DFT results

A free-standing (110) slab, 1.82 nm thick, of titanium disilicide (#63) (32 atomic layers, symmetric Si termination, as-cut d12 = 0.40 Å to the subsurface Si layer) was studied in RPBE on rescaled r2SCAN geometries (remark: not checked against measurements), where its energy ΔE above the bulk crystal at T = 0 K with diamond-phase Si as the reservoir for atoms in excess of stoichiometry equals 0.152 eV per atom and its surface energy per nominal area at 0 K (excess atoms referenced to diamond-cubic Si) equals 1.54 J/m2.